r2SCAN+rVV10 gives bis(ethylcyclopentadienyl)ruthenium adsorbed on a full inhibitor layer of phenylphosphonic acid (bound by PhPO3H2 → PC6H6O3* + ½ H2; 4.5 per nm²), less one molecule per cell, on pristine TiN(100) (surface cell area 1.78 nm²) a shortest distance from the molecule's H to an inhibitor's H of 2.23 Å, a height of the precursor's Ru above the undisturbed layer's top heavy atom of 2.0 Å and a net Bader charge of the adsorbed molecule of 0.01 e.
r2SCAN+rVV10 predicts that (1-ethyl-1,4-cyclohexadiene)(ethylbenzene)ruthenium adsorbed on a full inhibitor layer of pyridine (bound by pyridine → C5H4N* + ½ H2; 4.7 per nm²), less one molecule per cell, on bare copper(111) (surface cell area 1.48 nm²) has a shortest distance from the molecule's H to an inhibitor's H of 2.02 Å, a height of the precursor's Ru above the undisturbed layer's top heavy atom of 2.7 Å and a net Bader charge of the adsorbed molecule of 0.00 e.
r2SCAN+rVV10 predicts that tetrakis(dimethylamido)hafnium adsorbed on a full inhibitor layer of benzoic acid (bound by PhCOOH → C7H5O2* + ½ H2; 2.0 per nm²) on bare W(110) (1.48 nm² cell) has a shortest distance from the molecule's H to an inhibitor's H of 2.21 Å, a height of the precursor's Hf above the undisturbed layer's top heavy atom of 3.8 Å and a net Bader charge of the adsorbed molecule of 0.04 e.